Simulation summary

β-silicon nitride, N$_{\mathrm{Si}}$, q = -1, point group C1
functional: HSE06 at r2SCAN's lattice
remark: the defect has a further local mode, which wasn't calculated
mean N–N distance (defect N to 2 neighbours): 1.323 Å